Calculated properties

We ran transition-state theory on HSE06-D3(BJ)//r2SCAN+rVV10 on the etch step (*NH)(*O)SiF2 + HF(g) + H2O(g) → (*O)SiF3···*NH2 + H2O(g) (HF adding across the Si-N back bond, with H2O as the proton's relay; once the site has reacted with 1 HF) on NH2/OH/NH-terminated a-Si2N2O (1.7, 3.4 and 3.4 groups/nm², respectively) (reactant geometry at the Si center: r(Si-F) = 1.58, 1.60 Å, r(Si-O) = 1.62 Å, r(Si-N) = 1.68 Å, in-plane cell area 1.18 nm²) (remark: r2SCAN+rVV10 missed its lab check on barriers; a higher saddle may lie on the way; a lower path may exist; its edge-sharing tetrahedra may be unusually reactive; one patch of a glass that a learned potential made; one site of one small amorphous model; the surface is metastable, as it has a lower form) and found that its log10 k (k in s⁻¹, reaction from the adsorbed state, 25 °C) is -18.8, its log10 k (k in s⁻¹, reaction from the adsorbed state, 250 °C) is -5.9 and its log10 k (k in s⁻¹, reaction from the adsorbed state, 600 °C) is 0.9. When aqueous Si–N bond cleavage in Si(NHSiH3)2(NH2)-NH2 (Si3N4 cluster model) by H2O with the assistance of H3PO4 (3 extra explicit H2O, [etchant] = 1 M, associative pathway) is calculated with LC-ωPBE-D3(BJ)/SMD//B3LYP-D4 (remark: this method missed its lab check; another of the molecules may react from a side branch more easily; ωB97M-V's Si-N barriers are far below those from measured etch rates), the largest free energy barrier at 25 °C measured from the reactants or any preceding minimum is 50.0 kJ mol⁻¹ and the log10(k_Eyring/s⁻¹) per bond at 25 °C with 1 mol/L etchant is 4.0. When an O atom (neighbours Ga at 1.89 Å (which has 4 O), Ga at 1.91 Å (4 O), Ga at 2.01 Å (5 O); 1.68 Å from the defect) at an O vacancy (charge +2; the missing O was bonded to 3 Ga; nearest metals Ga at 1.6 Å, Ga at 2.0 Å, Ga at 2.1 Å, Ga at 3.6 Å and Ga at 3.6 Å) in am-Ga2O3 is calculated with r2SCAN ΔSCF (remark: not checked against measurements; a learned potential made the glass; includes a lasting rearrangement of the glass; without the cell's charged background, about 0.2 eV higher per unit of positive charge), the O 1s binding energy relative to the average for oxygen in the defect-free film is 0.07 eV. We ran DD-PBE0 on HSE06 geometries on P replacing Si paired with a vacant C site in beta-silicon carbide (3C polytype, charge 0, spin 1/2, about Cs symmetry, nucleus: C with 4 Si at 1.88 to 1.89 Å, 1.89 Å from the atom with the most spin, mean of 2 alike) and found that its A_iso(¹³C) is 4.46 MHz, its dipolar ¹³C hyperfine coupling constant T (A∥ = a_iso + 2T) is 2.55 MHz and its net spin within the atom's Voronoi cell is 0.024 electrons. We ran a mean-field microkinetic model on rev-vdW-DF2 (worse than guessing on published processes) on thermal ALD, film: NiSi, starting surface: NiSi(111), mixed Ni/Si termination, pulse sequence: Ni(CH2CHCH2)2, SiHCl3, H2 (doses: 10 Pa for 2 s then 100 Pa for 10 s then 100 Pa for 10 s, with 5 s purges) (remark: this model missed its lab check; growth from the precursor alone may be false; the model has no sink for the precursor's carbon, so any that stays limits growth; self-limited growth, off the film's composition, with solid C favoured; not yet steady) and found that its net Ni GPC at 200 °C is 0.16 atoms/nm² and its net Si GPC at 200 °C is 0.080 atoms/nm². When Mg replacing Ti paired with H in an interstitial position in rutile (titania) (charge 0, spin 1/2, about C1 symmetry, nucleus: O with 1 Mg at 2.09 Å and 2 Ti at 2.09 Å, with the most spin) is calculated with r2SCAN on HSE06 geometries (remark: this charge is never the stable one), the ¹⁷O quadrupolar coupling constant CQ is -13.5 MHz and the net spin within the atom's Voronoi cell is 0.819 electrons. We ran PBEsol ΔSCF on r2SCAN+rVV10 geometries on a C atom (in C4H10O2Sb; bonded to 2 H, O and C; one of 2 alike) of the adsorbed product of the step O-H* + Sb(OEt)3 → O-Sb(OEt)2* + EtOH on hydroxylated α-Al2O3(0001) surface with 15.3 bridging OH groups per nm² (surface coverage 0.73 nm⁻²) (remark: its lab check passed, but had no case like this; the product may have lower forms; less sure, as electrons probably drifted into a level that the hole pulls down) and found that its BE(C 1s) relative to E_vac of the surface prior to adsorption (single-line experimental calibration) is 290.39 eV. We ran CCSD(T)//ωB97X-D3(BJ) on the gas-phase electron-impact dissociative ionization e + MoO2Cl2(AsH3) → MoOCl2(AsH3)⁺ + O + 2e (remark: not checked against measurements; some of this molecule's thresholds have a large triples correction) and found that its thermochemical threshold at 0 K is 13.18 eV. We ran PBEsol on a single Fe adatom on monolayer 1T-SnS2 (including any reaction with the surface) (remark: the same calculation in r2SCAN+rVV10 missed its lab check; it reacts with the surface, and a lower structure may well be missing) and found that its atomic binding energy to the surface, referenced to the atom in vacuum (positive if bound) is 4.68 eV. We ran r2SCAN-D4/SMD//B3LYP-D4 on the aqueous cleavage of the Si-Si bond of SiHF-Si on an edge of a ten-atom cage cut from silicon and capped with H, as on a (100) face (a cluster model of silicon) by water (helped by H3PO4) (3 further explicit waters, etchant at 1 mol/L, associative path) (remark: this method missed its lab check) and found that its ΔGRC relative to isolated reactants (T = 25 °C) is 32.7 kJ mol⁻¹, its free energy of TS1 (Si–O formation with H transfer) relative to the isolated reactants at 25 °C is 75.6 kJ mol⁻¹, its relative free energy ΔG of the adduct IM1 at 25 °C (separated reactants taken as zero) is 53.7 kJ mol⁻¹, its ΔG‡ of TS2 (Si–Si scission, 25 °C) measured from the separated reactants is 81.2 kJ mol⁻¹, its second-intermediate free energy referenced to the free reactants (bond broken, entering group bonded to the centre, 25 °C) is 70.3 kJ mol⁻¹ and its Gibbs free energy of TS3 (3 H transfers) relative to the separated reactants at 25 °C is 72.4 kJ mol⁻¹. When a Ga atom (bonded to 4 O; 1.68 Å from the defect) at an O vacancy (charge +2; the missing O was bonded to 2 Ga and 1 Zn; nearest metals Ga at 1.7 Å, Ga at 2.3 Å, Zn at 2.5 Å, Ga at 3.4 Å and Zn at 3.7 Å) in amorphous In-Ga-Zn oxide (In:Ga:Zn = 2:3:1) is calculated with r2SCAN (remark: such values missed their lab check; a learned potential made the glass; includes a lasting rearrangement of the glass), the nuclear quadrupole coupling constant C_Q of ⁷¹Ga is 14.5 MHz and the asymmetry parameter of the nuclear quadrupole interaction is 0.74. When the oxygen vacancy with an added hydrogen atom near the interface of monoclinic HfO2(001) deposited on amorphous SiO2 (2.5 Å from interface 1 in m-HfO2) is calculated with TASK (remark: one site in one model; a metastable level in HSE06; includes a wider rearrangement of the stack; the same calculation in HSE06 missed its lab check), the 0/-1 transition energy with respect to the valence-band top of monoclinic HfO2 is 4.21 eV. When the reaction GeH3SiH3(g) + H* → GeH3* + SiH4(g) (exchange with a surface group; the molecule's Ge atom gives one of its own H atoms to the leaving group, and takes the surface's) at a surface Ge atom on H-covered Ge(001)-2×1 (2.56 nm² cell) is calculated with ωB97M-V//r2SCAN+rVV10 with a CCSD(T) cluster correction (remark: not checked against measurements; the saddle covers only part of the step), the barrier height referenced to the adsorbed state is 1.64 eV, the transition state energy with respect to the isolated reactants is 1.13 eV, the activation energy of the reverse reaction starting from the adsorbed products is 1.89 eV and the energetic span of the reaction path, desorption included (largest rise from any state to a later one) is 1.64 eV. We ran r2SCAN on an O atom (bonded to 1 Ga and 2 Zn; 2.52 Å from the defect) at an O vacancy holding two H (charge +2; as one H on metal and a hydroxyl; the missing O was bonded to 2 Ga and 1 Zn; nearest metals Zn at 1.7 Å, Ga at 1.8 Å, Ga at 3.0 Å, Ga at 3.1 Å and Ga at 3.6 Å) in a-GaZnO (Ga:Zn = 1:1) (remark: not checked against measurements; a learned potential made the glass; includes a lasting rearrangement of the glass; without the cell's charged background, about 0.2 eV higher per unit of positive charge; with the core hole its sign may differ) and found that its O 1s BE shift (initial state only) vs. mean O BE of the defect-free film is -0.26 eV and its initial-state contribution to the O 1s binding energy shift, referenced to the same atom with no defect present is -0.02 eV. We ran HSE06 ΔSCF on r2SCAN+rVV10 geometries on a C atom (bonded to 3 H and Si; C-Si 1.87 Å) of intact adsorbed SiMe2Cl2 on hydroxylated (-111) face of monoclinic-phase HfO2 bearing 2.3 terminal and 2.3 bridging OH groups per square nanometer (surface coverage 0.76 nm⁻²) (remark: not checked against measurements; partly dissociated, with a bond stretched by over 18%; at best metastable, as a reacted form is lower) and found that its core-level C 1s binding-energy shift (relative to C bonded to 3 H and Si in gaseous SiMe2Cl2) is -1.19 eV. We ran PBEsol at r2SCAN's lattice on Si replacing Sn in rutile stannic oxide (#136) (charge 0, D2h symmetry, local vibrational mode: the 2nd highest of 3, mostly of atoms other than the defect's Si, in a phonon gap) (remark: its lab check passed, but had no case like this; may lie within the host's longitudinal optical band) and found that its harmonic vibrational frequency is 402 cm-1.